Crystal & Symmetry & Case & Method & Result \\
\hline
AlCdTi4C2 & P-6m2 & (10-10) biaxial strain, ε = +1.6% & PBE & electronic density of states near the Fermi level (within about 0.2 eV) 0.518 states/eV per atom \\
InAlAsBi & P3m1 & - & r2SCAN & electronic density of states near the Fermi level (within about 0.2 eV) 0.083 states/eV per atom \\
InCu2Au2 & P3m1 & - & PBEsol & electronic density of states near the Fermi level (within about 0.2 eV) 0.292 states/eV per atom \\
B2 AlPt & - & (001) biaxial strain, ε = -1.5% & PBE & electronic density of states near the Fermi level (within about 0.2 eV) 0.347 states/eV per atom; E(ε) − E(0) 0.728 meV per atom; half-trace of the in-plane stress tensor (compression negative) -0.141 GPa \\